Formula  Symmetry  System  Functional  Remark  Result
Nb4Zn3  P6/mmm  -  GGA-PBEsol  -  mass density 8.577 g/cm^3; mean nearest-neighbor separation 2.581 angstrom; unit cell dimension a 5.022 angstrom; unit-cell edge length c 5.033 angstrom; average Zn-site bond length (12 nearest neighbors) 2.753 angstrom
NaBaVF6  P312  -0.5% biaxial strain in the (0001) plane  r²SCAN  -  maximum local spin moment 1.857 μB; strain-induced change in total energy 0.281 meV atom⁻¹; ⟨σ∥⟩ (tension positive) -0.348 GPa
SrCaZnS3  Cmcm  -  r²SCAN  -  mass density 3.425 g/cm^3; mean nearest-neighbor separation 2.535 angstrom; unit cell dimension a 3.978 angstrom; lattice parameter b 13.16 angstrom; unit-cell edge length c 10.72 angstrom; average Sr-site bond length (6 nearest neighbors) 3.064 angstrom
Cs2LiYI6  Fm-3m  +2% strain along [110], no Poisson relaxation  r²SCAN  doubtful  average electron effective mass 1.05 m0
ZnGaAsS  R3m  -  r2SCANh  -  calculated E_gap 1.94 eV
RbPrSe2  R-3m  -  LDA (VWN)  doubtful  density of states within about 0.2 eV of the Fermi energy 3.430 states/eV per atom
NaBeSb  P4/nmm  -  MS2  doubtful: it includes the strain energy of another functional's geometry  formation energy per atom -0.18 eV per atom
WAsS5  C2/c  -  MACE-MPA-0 (machine-learned potential)  -  formation energy per atom -0.07 eV per atom
Pt4Pd4Ga  I4/mmm  on the lattice of Pt4Ni4Ga  MACE-MPA-0 (machine-learned potential)  -  modulus of rigidity (Hill average) 104.9 GPa; isotropic Young's modulus in the Voigt–Reuss–Hill (VRH) scheme 289.6 GPa; c11 589.6 GPa; c12 269.3 GPa; c13 362.3 GPa; c33 478.1 GPa
γ-Ti3O5  C2/c  -3.6% uniaxial strain along [100], other dimensions held  GGA-PBEsol  -  density of states within about 0.4 eV of the Fermi energy 0.622 states/eV per atom; strain-induced change in total energy 11.35 meV atom⁻¹; uniaxial stress σ (positive in tension) -9.682 GPa
Sc2SbTe  Pmmn  -  PET-OMAD-S (machine-learned potential)  -  volume per atom 25.0 Å3/atom
InAlB2As4  I-42m  -  r²SCAN  -  reciprocal of the direction-averaged inverse hole effective mass 0.184 m0; modulus of rigidity (Hill average) 58.87 GPa; isotropic Young's modulus in the Voigt–Reuss–Hill (VRH) scheme 145.1 GPa; c11 137.2 GPa; c12 62.24 GPa
C4H2N2S4  P2_1/c  under an applied pressure of 4.5 GPa  rVV10  -  unit cell dimension a 3.893 angstrom; lattice parameter b 11.22 angstrom; unit-cell edge length c 6.817 angstrom; mass density 2.358 g/cm^3; mean nearest-neighbor separation 1.363 angstrom; mean first-shell distance at the S site 1.679 angstrom
Ru7Al  P-6m2  -  GGA-PBEsol  -  volume per atom 13.4 Å3/atom
Pd3FePt4  P4/mmm  -  PET-OMat-S (machine-learned potential)  -  modulus of rigidity (Hill average) 54.78 GPa; isotropic Young's modulus in the Voigt–Reuss–Hill (VRH) scheme 149.6 GPa; c11 297.1 GPa; c12 105.3 GPa; c13 157.4 GPa; c33 232.0 GPa
Rb2NbVS4  P-6m2  -  GGA-PBEsol  -  calculated E_gap 0.15 eV